{"compound": "rhombohedral yttrium oxyfluoride (0001)/β-TeO3(0001) interface", "method": "r2SCAN+rVV10", "work of separation W_sep [J/m²]": 0.634, "shortest film–substrate distance [Å]": 1.90, "interface dipole [eV]": -1.34}
{"compound": "I-42d CuGaS2(110) on Fm-3m ZrO2(110)", "method": "r2SCAN+rVV10", "work of separation W_sep [J/m²]": 1.39, "shortest film–substrate distance [Å]": 1.87, "interface dipole [eV]": 2.28}
{"compound": "rhombohedral Zr3O(10-11)/orthorhombic LaOS(110) interface", "method": "r2SCAN+rVV10", "remark": "this method failed a lab check: work of separation", "work of separation W_sep [J/m²]": 3.03}
{"compound": "C2/c Pd5B2(100) on Fm-3m Ag(100), fit 4", "method": "r2SCAN+rVV10", "work of separation W_sep [J/m²]": 2.49, "shortest film–substrate distance [Å]": 2.58, "work function of the film minus that of the substrate [eV]": 0.257}
{"compound": "tetragonal Y2BiO2(001)/hexagonal magnesium telluride (11-20) interface, coincidence cell 3", "method": "r2SCAN+rVV10", "remark": "this method failed a lab check: work of separation", "work of separation W_sep [J/m²]": 1.45}
{"compound": "ε-GaSe(0001)/cubic barium oxide (100) interface", "method": "r2SCAN+rVV10", "work of separation W_sep [J/m²]": 0.300, "shortest film–substrate distance [Å]": 3.54, "interface dipole [eV]": 0.678}
{"compound": "hexagonal molybdenum phosphide (10-11)/cubic hafnium oxide (111) interface", "method": "r2SCAN+rVV10", "remark": "this method failed a lab check: work of separation", "work of separation W_sep [J/m²]": 1.40}
{"compound": "I4/mmm Pt2Si(100) on P-3m1 CaMg2Sb2(0001), fit 2", "method": "r2SCAN+rVV10", "remark": "this method failed a lab check: work of separation", "work of separation W_sep [J/m²]": 1.69}
{"compound": "rhombohedral sodium lutetium sulfide (10-14)/tetragonal copper gallium diselenide (110) interface", "method": "r2SCAN+rVV10", "work of separation W_sep [J/m²]": 0.508, "shortest film–substrate distance [Å]": 2.33, "interface dipole [eV]": -1.25}
{"compound": "P6/mmm TaB2(10-11) on Cmc21 WP2(010)", "method": "r2SCAN+rVV10", "work of separation W_sep [J/m²]": 1.59, "shortest film–substrate distance [Å]": 1.93, "work function of the film minus that of the substrate [eV]": -0.481}
{"compound": "hexagonal molybdenum phosphide (10-10)/triclinic HZO(001) [baddeleyite (001)] interface, coincidence cell 2", "method": "r2SCAN+rVV10", "remark": "this method failed a lab check: work of separation", "work of separation W_sep [J/m²]": 1.05}
{"compound": "trigonal zirconium disulfide (0001)/tetragonal strontium disulfide (100) interface", "method": "r2SCAN+rVV10", "work of separation W_sep [J/m²]": 0.466, "shortest film–substrate distance [Å]": 2.84, "interface dipole [eV]": 0.651}
{"compound": "monoclinic niobium ditelluride (20-1)/rhombohedral RbNdO2(0001) interface", "method": "r2SCAN+rVV10", "remark": "this method failed a lab check: work of separation", "work of separation W_sep [J/m²]": 0.406}
{"compound": "P6/mmm VB2(10-11) on I-42d CuAlS2(101)", "method": "r2SCAN+rVV10", "remark": "this method failed a lab check: work of separation", "work of separation W_sep [J/m²]": 1.16}
{"compound": "Fm-3m Cu(110) on Pa-3 PtAs2(110)", "method": "r2SCAN+rVV10", "remark": "this method failed a lab check: work of separation", "work of separation W_sep [J/m²]": 2.50}
{"compound": "Pnma PtSi(011) on Cmce Ba2PdF6(111)", "method": "r2SCAN+rVV10", "remark": "this method failed a lab check: work of separation", "work of separation W_sep [J/m²]": 0.901}